DFT results

Formula  Space group  Method  Density of states within about 0.4 eV of the Fermi level [states/eV per atom]
SnTe10Zr4  C2/m  rev-vdW-DF2  0.375